- Ruddlesden-Popper phase Ba₂ZrO₄, (001)-oriented film under +2% biaxial strain, space group P42/ncm: r2SCAN+rVV10 (remark: not checked against measurements) strain energy relative to the unstrained cell 66.7 meV per formula unit, mean biaxial stress (negative if compressive) 4.3 GPa
- interstitial Cu in amorphous Nb₂O₅, q = +1, midgap Fermi level, mean over the most stable site in each supercell: r2SCAN+rVV10 on r2SCAN geometries (remark: not checked against measurements; a learned potential made the glass; the glass settled further in some cells) insertion energy relative to bulk Cu -0.31 eV, solution energy relative to a free Cu atom -4.44 eV
- T-phase (P42/nmc) Hf₀.₅Zr₀.₅O₂ (101) film with 3 layers of metal ions and vacuum on both sides, top and bottom each with 4 replacement(s) of one O by 2 F per 45 Å² cell, alternating atomic layers of Hf and Zr, (hkl) in the 3.6 × 3.6 × 5.2 Å setting: PBEsol on r2SCAN+rVV10 geometries (remark: not checked against measurements; the film left that phase as it relaxed, and what it became depends on the search; the phase may yet survive in DFT) slab excess energy over the bulk crystal and isolated HF and H₂O at 0 K, divided by the combined area of both faces -0.871 J/m^2, E − E_ref (ref.: bulk monoclinic P21/c with isolated HF and H₂O at 0 K) -301.7 meV per cation, reaction energy ΔE_r of the pristine film with HF, releasing H₂O, per O replaced by 2 F (negative if favourable) -1.462 eV, absolute value of the vacuum-level discontinuity across the film 0.82 eV
- NiAl [Pm3̄m], free-standing 1.82 nm thick (110) film, thickness: 9 atomic layers, top-side adsorbate: ordered N at 8.6 atoms/nm², temperature: 300 K, transport direction: [001], partitioning: atomic-sphere projection: r²SCAN (remark: the adsorbed layer is unstable against desorbing as molecules) ballistic conductance fraction on the N adatoms 4.0 %, G_layer/G_total (ballistic, layer 1 from the top, Al/Ni) 11.2 %, G_layer/G_total (ballistic, layer 2 from the top, Al/Ni) 9.4 %, G_layer/G_total (ballistic, layer 3 from the top, Al/Ni) 9.2 %, G_layer/G_total (ballistic, layer 4 from the top, Al/Ni) 10.0 %, G_layer/G_total (ballistic, layer 5 from the top, Al/Ni) 10.1 %